C15 BiAu2 by PBE+D3(BJ) → electronic density of states near the Fermi level (within about 0.2 eV) 0.231 states/eV per atom
AgIn2 (I4/mmm), started as Fmmm by WC → electronic density of states near the Fermi level (within about 0.2 eV) 0.435 states/eV per atom, average electron speed at the Fermi level 11.46 10⁵ m/s
ordered Hf0.6Zr0.4N (Immm), [010] axis strained by -4.5%, remaining dimensions unchanged by rev-vdW-DF2 → electronic density of states near the Fermi level (within about 0.2 eV) 0.281 states/eV per atom
Cu2NI (C2) by GGA-PBEsol → electronic density of states near the Fermi level (within about 0.2 eV) 0.690 states/eV per atom, average electron speed at the Fermi level 3.374 10⁵ m/s